PBEsol run on Sc2HfZrN4 (space group P4/mmm, #123), SL with (m, n) = (1, 1) finished: average volume per atom = 11.3 A^3/atom
SevenNet-0 (machine-learned potential) run on Zr2NbVC2N2 (space group P2/m, #10), SL with (m, n) = (2, 2) finished: isotropic shear modulus μ (Hill approximation) = 103.9 GPa, Young's modulus (Voigt–Reuss–Hill average) = 275.0 GPa, isotropic Poisson ratio (VRH) = 0.323, v_L (polycrystal) = 7.590 km s⁻¹, S-wave velocity of the polycrystalline material = 3.883 km s⁻¹, Θ_D (elastic) = 575.6 K
PBEsol run on SnPbBiSbO4Cl2 (space group Amm2, #38), SL with (m, n) = (1, 1) finished: ΔE_f = -1.36 eV per atom
optPBE-vdW run on ordered Mo0.5W0.5Cr2 (space group F-43m, #216), SL with (m, n) = (1, 1) finished: DOS near E_F (about ±0.4 eV) = 1.366 states/eV per atom